First-principles data

r²SCAN run on CsF₇Lu₂ [Cmmm] finished: static relative permittivity = 7.3
r2SCAN+rVV10 run on BaCl₂O₄ [C2/m] finished: magnetic moment = 0.00 Bohr magnetons per atom
r²SCAN run on AsCaHO₄ [P1] finished: computed energy band gap = 4.70 eV
r2SCAN+rVV10 run on BaBi₄GeI₄ [P2/m] finished: computed minimum direct band gap = 0.59 eV
r2SCAN+rVV10 run on AsK₂SbSe₄ [C2] finished: cell volume per atom = 31.6 Å3/atom
r2SCAN, for the best-conducting or the mean polarisation run on BaCd₄Sr [Imm2] finished: first plasmon energy Ep (best-conducting or mean polarisation) = 7.93 eV
r2SCAN+rVV10 run on BaICl [Pnma] finished: formation energy = -2.62 eV atom⁻¹
r2SCAN+rVV10 run on C₂CsPdRb [P3m1] finished: formation energy = -0.03 eV atom⁻¹
r2SCAN+U run on LiMnCrO4 [Imma] finished: formation energy = -2.23 eV atom⁻¹
r2SCAN+rVV10 run on CCaF₄Zr₂ [P-3m1] finished: crystallographic density Dx = 4.80 g/cc, formation energy ΔEcp relative to the most competing phases = 125 meV per atom, atomization energy per atom = 6.25 eV atom⁻¹, DOS(EF) = 0.17 per eV per atom
r2SCAN+rVV10 run on AsRaS₃ [C2/m] finished: crystallographic density Dx = 4.72 g/cc, formation energy ΔEcp relative to the most competing phases = 11 meV per atom, atomization energy per atom = 3.93 eV atom⁻¹
r2SCAN, of the electrons alone run on Cd(OCN)2 [P-3m1] finished: optical anisotropy Δn = 0.216, optical index n = 1.634